Computed values

Q: What does r2SCAN+rVV10 give for the reaction Si-CH3 + H2S → Si-SH + CH4 of one molecule with one Si-CH3 bond in organosilicate glass (SiCOH) with CH3/Si = 1/3 (Si30C10O55H30 model) (at one 1.84 Å bond picked as typical, with the attacked Si bonded to 3 O and 1 C, and the leaving C to 3 H and 1 Si at angles of 107°, 113° and 114° to the bond) (remark: barely checked against measurements; the glass is a bond-switching model; probably about 0.2 eV too low, to judge by coupled cluster on molecules)?
A: The saddle-point energy (isolated molecule + pristine glass taken as zero) is 2.25 eV and the barrier height from the molecule's lowest-energy configuration adjacent to the bond is 2.67 eV.

Task: estimate the rev-vdW-DF2 on r2SCAN+rVV10 geometries result for the reaction Si-OH + HBr → Si-Br + H2O of one molecule with one Si-OH bond in Si36O75H6 model of amorphous SiO2 with a 1:6 OH-to-Si ratio (at one 1.62 Å bond picked for a low product, with the attacked Si bonded to 4 O, and the leaving O to 1 H and 1 Si at an angle of 118° to the bond) (remark: barely checked against measurements; the glass is a bond-switching model; probably about 0.2 eV too low, to judge by coupled cluster on molecules).
Answer: saddle-point energy (isolated molecule + pristine glass taken as zero) 0.75 eV and barrier height from the molecule's lowest-energy configuration adjacent to the bond 1.30 eV

Task: estimate the r2SCAN+rVV10 result for the reaction Sn-O + CH3OH → Sn-OCH3 + H-O of one molecule with one Sn-O bond in glassy SnO2 (lowest found in a search over such bonds) (remark: barely checked against measurements; a learned potential made the glass; probably about 0.2 eV too low, to judge by coupled cluster on molecules; the search is unsure in glasses with a metal; the molecule may have easier ways to react; the attacked bond doesn't fully break).
Answer: saddle-point energy (isolated molecule + pristine glass taken as zero) 1.08 eV

Q: What does PBE0-D3(BJ) on r2SCAN+rVV10 geometries give for the reaction Ge-Ge + HCl → Ge-Cl + H-Ge of one molecule with one Ge-Ge bond in glassy GeSe (at one 2.5 Å bond picked as typical, with the attacked Ge bonded to 3 Se and 1 Ge, and the leaving Ge to 4 Ge at angles of 82°, 107° and 112° to the bond) (remark: barely checked against measurements; a learned potential made the glass; other bonds change too; probably about 0.2 eV too low, to judge by coupled cluster on molecules)?
A: The saddle-point energy (isolated molecule + pristine glass taken as zero) is 1.69 eV and the barrier height from the molecule's lowest-energy configuration adjacent to the bond is 1.21 eV.

Q: What does r2SCAN+rVV10 give for the reaction Si-Si + NH3 → Si-NH2 + H-Si of one molecule with one Si-Si bond in Si40O70 model of amorphous SiOₓ with x = 1.75 (at one 2.32 Å bond picked as typical, with the attacked Si bonded to 3 O and 1 Si, and the leaving Si to 2 O and 2 Si at angles of 106°, 106° and 117° to the bond) (remark: barely checked against measurements; the glass is a bond-switching model; probably about 0.2 eV too low, to judge by coupled cluster on molecules; the search may have missed a lower form)?
A: The saddle-point energy (isolated molecule + pristine glass taken as zero) is 2.80 eV.

Q: What does rev-vdW-DF2 on r2SCAN+rVV10 geometries give for the reaction Si-O + NH3 → Si-NH2 + H-O of one molecule with one Si-O bond in glassy TiSi2O6 (at one 1.61 Å bond picked for a low product, with the attacked Si bonded to 4 O, and the leaving O to 1 Si and 1 Ti at an angle of 159° to the bond) (remark: barely checked against measurements; a learned potential made the glass; other bonds change too; probably about 0.2 eV too low, to judge by coupled cluster on molecules; the search is unsure in glasses with a metal; the highest of 3 saddles; includes a lasting rearrangement of the glass)?
A: The saddle-point energy (isolated molecule + pristine glass taken as zero) is 0.24 eV.

Q: What does rev-vdW-DF2 on r2SCAN+rVV10 geometries give for the reaction Na-O + NH3 → Na-NH2 + H-O of one molecule with one Na-O bond in glassy Na2Si2O5 (at one 2.28 Å bond picked as typical, with the attacked Na bonded to 5 O, and the leaving O to 1 Si and 3 Na at angles of 86°, 99° and 134° to the bond) (remark: barely checked against measurements; a learned potential made the glass; other bonds change too; probably about 0.2 eV too low, to judge by coupled cluster on molecules; the search is unsure in glasses with a metal; includes a lasting rearrangement of the glass)?
A: The saddle-point energy (isolated molecule + pristine glass taken as zero) is 1.90 eV.

Q: What does r2SCAN on r2SCAN+rVV10 geometries give for the reaction W-O + H2S → W-SH + H-O of one molecule with one W-O bond in glassy WO3 (at one 1.7 Å bond picked for a low product, with the attacked W bonded to 4 O, and the leaving O to 1 W) (remark: barely checked against measurements; a learned potential made the glass; its cells are open ones, with large voids; probably about 0.2 eV too low, to judge by coupled cluster on molecules; the search is unsure in glasses with a metal; the attacked bond doesn't fully break)?
A: The saddle-point energy (isolated molecule + pristine glass taken as zero) is 0.61 eV.

Q: What does RPBE//r2SCAN+rVV10 give for the etch step (*N)(*O)2Si(NH2) + HF(g) + NH3(g) → (*O)2SiF(NH2) + *NH + NH3(g) (HF breaking the Si-N back bond, with NH3 as the proton's relay) on amorphous Si2N2O with 1.7 NH2, 3.4 OH and 3.4 NH per nm² (at the Si that starts bonded to O at 1.63, O at 1.64, N at 1.71 and N at 1.72 Å, whose 1.72 Å bond breaks, 1.18 nm² cell) (remark: r2SCAN+rVV10 missed its lab check on barriers; a higher saddle may lie on the way; its edge-sharing tetrahedra may be unusually reactive; one patch of a glass that a learned potential made; one site of one small amorphous model; the surface is metastable, as it has a lower form)?
A: The relative TS energy (separated reactants = 0) is 0.63 eV and the reverse energy barrier ΔE‡ relative to an intermediate is 1.18 eV.

Task: estimate the r2SCAN on r2SCAN+rVV10 geometries result for the reaction Si-O + HBr → Si-Br + H-O of one molecule with one Si-O bond in amorphous La2Si2O7 (lowest found in a search over such bonds) (remark: barely checked against measurements; a learned potential made the glass; probably about 0.2 eV too low, to judge by coupled cluster on molecules; the search is unsure in glasses with a metal; the molecule may have easier ways to react).
Answer: saddle-point energy (isolated molecule + pristine glass taken as zero) 1.67 eV

Task: estimate the r2SCAN on r2SCAN+rVV10 geometries result for the reaction Si-C + HCl → Si-Cl + H-C of one molecule with one Si-C bond in hydrogen-free a-SiOC containing 9 at.% carbon (Si42C10O64 cell) (at one 1.88 Å bond picked for a low product, with the attacked Si bonded to 3 O and 1 C, and the leaving C to 4 Si at angles of 108°, 110° and 128° to the bond) (remark: barely checked against measurements; the glass is a bond-switching model; other bonds change too; probably about 0.2 eV too low, to judge by coupled cluster on molecules; the highest of 2 saddles).
Answer: saddle-point energy (isolated molecule + pristine glass taken as zero) 3.14 eV and barrier height from the molecule's lowest-energy configuration adjacent to the bond 3.35 eV

Task: estimate the rev-vdW-DF2 on r2SCAN+rVV10 geometries result for the reaction Si-H + HCl → Si-Cl + H2 of one molecule with one Si-H bond in hydrogenated amorphous silicon carbonitride (SiCN:H) with 21% H (modelled as Si46N32C26H28) (mean over 3 typical bonds) (remark: barely checked against measurements; the glass is a bond-switching model; this glass's gap and easiest reactions may be those of defects; probably about 0.2 eV too low, to judge by coupled cluster on molecules; many such bonds gave no path).
Answer: saddle-point energy (isolated molecule + pristine glass taken as zero) 1.01 eV and barrier height from the molecule's lowest-energy configuration adjacent to the bond 0.75 eV

Q: What does PBE0-D3(BJ) on r2SCAN+rVV10 geometries give for the reaction Hf-O + H2S → Hf-SH + H-O of one molecule with one Hf-O bond in amorphous HfSiO4 (at one 2.07 Å bond picked as typical, with the attacked Hf bonded to 6 O, and the leaving O to 1 Si and 2 Hf at angles of 100° and 141° to the bond) (remark: barely checked against measurements; a learned potential made the glass; probably about 0.2 eV too low, to judge by coupled cluster on molecules; the search is unsure in glasses with a metal; the attacked bond doesn't fully break)?
A: The saddle-point energy (isolated molecule + pristine glass taken as zero) is 1.69 eV and the barrier height from the molecule's lowest-energy configuration adjacent to the bond is 0.61 eV.

Q: What does PBE0-D3(BJ) on r2SCAN+rVV10 geometries give for the reaction Si-O + HCl → Si-Cl + H-O of one molecule with one Si-O bond in low-density amorphous SiO2 (at one 1.63 Å bond picked as typical, with the attacked Si bonded to 4 O, and the leaving O to 2 Si at an angle of 127° to the bond) (remark: barely checked against measurements; the glass is a bond-switching model; probably about 0.2 eV too low, to judge by coupled cluster on molecules)?
A: The saddle-point energy (isolated molecule + pristine glass taken as zero) is 1.60 eV and the barrier height from the molecule's lowest-energy configuration adjacent to the bond is 2.00 eV.

Task: estimate the r2SCAN+rVV10 result for the reaction La-O + CH3OH → La-OCH3 + H-O of one molecule with one La-O bond in glassy LaAlO3 (at one 2.68 Å bond picked as typical, with the attacked La bonded to 6 O, and the leaving O to 1 Al and 3 La at angles of 92°, 100° and 141° to the bond) (remark: barely checked against measurements; a learned potential made the glass; other bonds change too; probably about 0.2 eV too low, to judge by coupled cluster on molecules; the search is unsure in glasses with a metal; the attacked bond doesn't fully break).
Answer: saddle-point energy (isolated molecule + pristine glass taken as zero) 2.73 eV and barrier height from the molecule's lowest-energy configuration adjacent to the bond 0.94 eV

Task: estimate the ωB97M-V//r2SCAN+rVV10 result for the ligand transfer F* + Al(CH3)3 → CH3* + AlF(CH3)2, which hands CH3 to a top In atom (originally bonded to 3 O and 3 F; already with 1 CH3 in place of as many F) on F-covered bixbyite In2O3(111) with 3.4 F atoms per nm² (1.78 nm² cell) (remark: r2SCAN+rVV10 missed its lab check on barriers; a higher saddle may lie on the way; other bonds change too; the barrier may be largely the molecule's release from another site).
Answer: transition-state energy vs. reactants at infinite separation -0.36 eV and reverse activation energy from the adsorbed products 2.36 eV

Q: What does RPBE//r2SCAN+rVV10 give for the reaction H2(g) + CH3* → H* + CH4(g) (exchange with a surface group; the molecule's H atom bonds to the surface group's C atom, and the rest of the molecule stays on the surface) at a surface Ga atom on otherwise clean GaP(110) (a neighbouring P bears H, 1.25 nm² cell) (remark: not checked against measurements)?
A: The relative energy of the TS (separated reactants = 0) is 1.49 eV and the reverse activation energy relative to the adsorbed products is 1.56 eV.

Q: What does PBE0-D3(BJ) on r2SCAN+rVV10 geometries give for the reaction Si-N + HBr → Si-Br + H-N of one molecule with one Si-N bond in glassy Si4O5N2 (at one 1.73 Å bond picked as typical, with the attacked Si bonded to 2 O and 2 N, and the leaving N to 3 Si at angles of 123° and 125° to the bond) (remark: barely checked against measurements; a learned potential made the glass; probably about 0.2 eV too low, to judge by coupled cluster on molecules; the attacked bond doesn't fully break)?
A: The saddle-point energy (isolated molecule + pristine glass taken as zero) is 1.38 eV and the barrier height from the molecule's lowest-energy configuration adjacent to the bond is 0.62 eV.

Q: What does r2SCAN on r2SCAN+rVV10 geometries give for the reaction As-Se + NH3 → As-NH2 + H-Se of one molecule with one As-Se bond in glassy As2Se3 (at one 2.43 Å bond picked for a low transition state and for a low product, with the attacked As bonded to 3 Se, and the leaving Se to 2 As at an angle of 91° to the bond) (remark: barely checked against measurements; a learned potential made the glass; probably about 0.2 eV too low, to judge by coupled cluster on molecules)?
A: The saddle-point energy (isolated molecule + pristine glass taken as zero) is 1.01 eV and the barrier height from the molecule's lowest-energy configuration adjacent to the bond is 1.01 eV.

Task: estimate the r2SCAN on r2SCAN+rVV10 geometries result for the reaction Se-Se + H2 → Se-H + H-Se of one molecule with one Se-Se bond in glassy GeSe2 (mean over 2 typical bonds) (remark: barely checked against measurements; a learned potential made the glass; probably about 0.2 eV too low, to judge by coupled cluster on molecules).
Answer: saddle-point energy (isolated molecule + pristine glass taken as zero) 1.86 eV and barrier height from the molecule's lowest-energy configuration adjacent to the bond 1.78 eV

Q: What does r2SCAN on r2SCAN+rVV10 geometries give for the reaction Si-O + HBr → Si-Br + H-O of one molecule with one Si-O bond in amorphous SiOCN network in which 11% of the atoms are hydrogen (simulation cell Si40O40N18C10H14) (at one 1.62 Å bond picked as typical, with the attacked Si bonded to 3 O and 1 N, and the leaving O to 2 Si at an angle of 120° to the bond) (remark: barely checked against measurements; the glass is a bond-switching model; probably about 0.2 eV too low, to judge by coupled cluster on molecules; the highest of 2 saddles; the attacked bond doesn't fully break; the search may have missed a lower form)?
A: The saddle-point energy (isolated molecule + pristine glass taken as zero) is 2.82 eV and the barrier height from the molecule's lowest-energy configuration adjacent to the bond is 2.96 eV.

Q: What does rev-vdW-DF2//r2SCAN+rVV10 give for the reaction N-SiH2(NEt2)* + NH2 → N-SiH(NH2)(NEt2)* + H (ligand's substitution by a radical; following N-H* + SiH2(NEt2)2 → N-SiH2(NEt2)* + HNEt2; the grafted Si is bonded to one NH of the surface) on β-Si3N4(0001) surface with 6.0 NH2/nm² and 6.0 NH/nm² (1.50 nm² cell) (remark: not checked against measurements; a barrierless path may exist; a higher saddle may lie on the way; a lower path may exist)?
A: The saddle-point energy relative to the separated reactants is -0.11 eV and the reverse activation energy from the adsorbed products is 0.80 eV.

Q: What does r2SCAN on r2SCAN+rVV10 geometries give for the reaction Si-O + HBr → Si-Br + H-O of one molecule with one Si-O bond in amorphous Si28B6P4O75 (BPSG, 3 B : 2 P : 14 Si) (at one 1.62 Å bond picked for a low transition state, with the attacked Si bonded to 4 O, and the leaving O to 1 B and 1 Si at an angle of 123° to the bond) (remark: barely checked against measurements; the glass is a bond-switching model; probably about 0.2 eV too low, to judge by coupled cluster on molecules; a higher saddle may lie on the way)?
A: The saddle-point energy (isolated molecule + pristine glass taken as zero) is 1.06 eV and the barrier height from the molecule's lowest-energy configuration adjacent to the bond is 1.05 eV.

Q: What does r2SCAN+rVV10 give for the etch step Cl(g) → Cl (on its neighbour Si), with the surface's Si-Si parted (the first reaction of Cl• near the Si-Si back bond of (*Si)2(*SiH)SiCl) on Si(100)-(2×1), with one H on each dimer atom (1.18 nm² cell) (remark: this method missed its lab check on barriers; a barrierless path may exist; another bond may react more easily; its electronic state is in doubt; semilocal DFT tends to lower or remove radicals' barriers; the etchant has already bound at the start; the path was followed in a higher electronic state; the saddle may be that of another motion; without the halogen atom's spin-orbit coupling)?
A: The transition-state energy vs. reactants at infinite separation is -1.48 eV.